Calculated properties

Crystal & Symmetry & Theory & Result \\
\hline
ScZrCu4Ga2 & P-6m2 & r2SCAN & Zr NQCC (absolute value) 12.1 MHz; highest ν_NQR(Zr) 3.63 MHz; electric field gradient Vzz at Ga 9.78 ×10²¹ V/m²; (Vxx − Vyy)/Vzz at the Ga site 0.00; Ga NQCC (absolute value) 40.4 MHz; highest ν_NQR(Ga) 20.2 MHz \\
BaZnIn3 intermetallic & I-4m2, #119 & r2SCAN & Zn NQCC (absolute value) 10.6 MHz; highest ν_NQR(Zn) 3.18 MHz \\
cobalt metagermanate (CoGeO3) & R-3, #148 & r2SCAN+U & Ge NQCC (absolute value) 9.58 MHz; highest ν_NQR(Ge) 1.60 MHz; electric field gradient Vzz at O -7.36 ×10²¹ V/m²; (Vxx − Vyy)/Vzz at the O site 0.50; O NQCC (absolute value) 4.56 MHz; highest ν_NQR(O) 1.31 MHz \\
rubidium chromium titanium selenide Rb2Cr2TiSe6 & C2/m, #12 & r2SCAN+rVV10 & Cr NQCC (absolute value) 1.05 MHz; highest ν_NQR(Cr) 0.527 MHz; electric field gradient Vzz at Ti 0.26 ×10²¹ V/m²; (Vxx − Vyy)/Vzz at the Ti site 0.99; Ti NQCC (absolute value) 1.53 MHz; highest ν_NQR(Ti) 0.293 MHz \\